First-principles data

* cluster of 6 Sn atoms on Ir(111), unreacted with the surface: RPBE (remark: the same calculation in r2SCAN+rVV10 missed its lab check; a larger cell may hold a lower, longer shape) energy of the heaped or upright form relative to the flat-lying form 1.75 eV
* a 2-atom Re cluster on α-cristobalite SiO2(101) with 4.9 single silanols per nm², unreacted with the surface: HSE06+D3(BJ)//r2SCAN+rVV10 (remark: the same calculation in r2SCAN+rVV10 missed its lab check; rests on an intact structure that is metastable against reacting with the surface) energy of the heaped or upright form relative to the flat-lying form -0.18 eV